Computed values

Compound & Space group & Case & Theory & Remark & Calculated band gap [eV] \\
\hline
ScPd$_2$Cu intermetallic & - & thin film exposing the (100) face, ~10 Å thick ({110} of the parent tetragonal lattice), outermost Cu replaced by Mn & DFT-r2SCAN & - & 0.00 \\
Ge$_2$S$_5$SeTe & No. 8 & - & r2SCAN+rVV10 & doubtful: the gap is so narrow that the bands may be crossed or inverted & 0.09 \\
orthorhombic beryllium mercury telluride (BeHg$_2$Te$_3$) & Cmc2$_1$ & (100) facet, 19.6 Å thick layer & HISS & - & 1.90 \\
cubic magnesium scandium oxide (Mg$_2$Sc$_6$O) & Fm$\bar{3}$m & (111) facet, 20.8 Å thick layer & DFT-HSE06 & - & 0.00 \\
orthorhombic CsRbC$_2$O$_2$ & Cmcm & - & RS-DDH & - & 4.78 \\
tetragonal SrPdCuGe2 & No. 119 & (100) surface, film thickness 4.3 Å & r2SCAN+SOC & - & 0.00 \\
tetragonal Ta$_2$NbCo$_2$Cu intermetallic & I4/mmm & - & DFT-HSE06 & - & 0.00 \\
Ruddlesden-Popper Sr$_3$Fe$_2$O$_6$(101) surface & - & 7.5 Å thick layer & HSEsol & not the ground state & 2.06 \\
PbO2 & - & (110) film, about 9 Å thick & DFT-r2SCAN & - & 0.61 \\
monoclinic lanthanum indium gallium oxide (La$_2$InGaO$_6$) & C2/m & - & DFT-HSE06 & - & 4.80 \\
BaRhPtIn2 & P4/nmm & (100) surface, 4.6 Å film & r2SCAN+SOC & - & 0.00 \\
tetragonal silver zinc vanadium oxide (AgZnVO$_4$) & I$\bar{4}$ & - & HISS & - & 4.72 \\
monoclinic calcium titanium tungsten oxide (CaTi$_2$WO$_8$) & C2/m & (100) facet, 3.5 Å thick layer & optB86b-vdW & - & 0.34 \\
tetragonal Co$_4$PtNi$_4$ intermetallic & I4/mmm & (110) facet, 21.2 Å thick layer & r2SCAN+rVV10 & - & 0.00 \\
orthorhombic lanthanum aluminum silicide (La$_2$AlSi) & Amm2 & (010) facet, 9.0 Å thick layer & DFT-HSE06 & - & 0.00 \\
TaNb6Co6 & R-3m & (10-11) surface, 4.2 Å film & DFT-r2SCAN & - & 0.00 \\
Rh$_4$NiZn intermetallic & - & thin film exposing the (100) face, about 13 Å thick, orientation given in the ordered crystal's axes, with platinum in place of the outermost nickel & DFT-HSE06 & - & 0.00 \\
tetragonal titanium aluminum antimonide (Ti$_5$AlSb$_2$) & I4/mcm & (101) facet, 9.2 Å thick layer & HISS & - & 0.00 \\
monoclinic Pd$_5$Zn$_6$ intermetallic & C2/m & - & DFT-HSE06 & - & 0.00 \\
tetragonal Nb$_5$Pt$_4$Cu intermetallic & P4/mmm & (110) facet, 7.9 Å thick layer & DFT-PBEsol & - & 0.00 \\
rhombohedral YZnPS & R$\bar{3}$m & ultrathin sheet, N = 2 layers & r2SCAN+D3(BJ) & - & 1.41 \\
magnesium lead sulfide (Mg$_2$PbS$_3$) & - & thin film exposing the (11$\bar{2}$0) face, about 8 Å thick, orientation given in the ordered crystal's axes, with zinc in place of the outermost lead & HSE03 & - & 1.90 \\
monoclinic W$_2$NiIr$_3$Co$_2$ intermetallic & Pm & - & DFT-r2SCAN & - & 0.00 \\
Co3Ga4 & R-3m & - & DFT-HSE06 & - & 0.00 \\